Calculated properties

wurtz-stannite AgCd2GaSe4 (Pmn21)
functional: r²SCAN+rVV10
ρ_calc: 5.64 g/cm³
energy above the lowest-energy combination of other phases: 2 meV/atom
crystal binding energy relative to isolated atoms: 3.08 eV atom⁻¹
experimental value: AgCd2GaSe4 (orthorhombic wurtzite superstructure): density 5.763 g/cm³ (calculated from lattice parameters)

KCd2InTe4 (potassium cadmium indium telluride) (I-42m)
functional: PBE
mean atomic volume: 40 A^3/atom

RbPrTe2 (rubidium praseodymium telluride) (R-3m)
functional: PBE
remark: 4f moments left out
magnetization M: 0.0 μ_B/atom

Cu2SrSiTe4 (I-42m)
functional: HSEsol
calculated bandgap: 0.8 eV